Simulation summary

CH3OH* → CH3O* + H* on Ru(0001) precovered with 11.8 O/nm², 1.02 nm² cell
functional: RPBE//rev-vdW-DF2
barrier height from the adsorbed reactant to the transition state: 1.40 eV
reverse activation barrier from the separately adsorbed products: 0.76 eV
transition-state energy referenced to the vapor-phase reactant: 1.42 eV
change in transition-state energy from the clean surface, with both energies relative to the gas: 0.70 eV

HCOOH* → HCO* + OH* on PF3/Ir(111) (PF3 precoverage = 2.9 nm⁻²), 1.03 nm² cell
functional: optB88-vdW//rev-vdW-DF2
remark: the same calculation in rev-vdW-DF2 missed its lab check on clean surfaces' barriers
barrier height from the adsorbed reactant to the transition state: 0.45 eV
reverse activation barrier from the separately adsorbed products: 0.30 eV
change in transition-state energy from the clean surface, with both energies relative to the gas: 0.00 eV

surface decomposition of Rh(CH2CHCH2)* to Rh* + CH2CHCH2* over Rh(100)
functional: optB88-vdW//rev-vdW-DF2
remark: the same calculation in rev-vdW-DF2 missed its lab check; an earlier saddle may be higher
barrier height from the adsorbed reactant to the transition state: 0.24 eV

chd* → cyclo[CH2CHCHCHCHCH]* + H* on Mo(110) with 10.7 CO nm⁻² preadsorbed, 1.12 nm² cell, chd: 1,3-cyclohexadiene
functional: r2SCAN+rVV10//rev-vdW-DF2
remark: the same calculation in rev-vdW-DF2 missed its lab check on clean surfaces' barriers; the top lies below the separated reactants or products
barrier height from the adsorbed reactant to the transition state: -0.03 eV

dissociation of adsorbed Al(CH3CH(CH2)CH3)Cl2 into adsorbed Al(CH3CH(CH2)CH3)Cl and Cl on Al/Ru-terminated RuAl(110)
functional: RPBE//rev-vdW-DF2
barrier height from the adsorbed reactant to the transition state: 0.26 eV
transition-state energy referenced to the vapor-phase reactant: -0.72 eV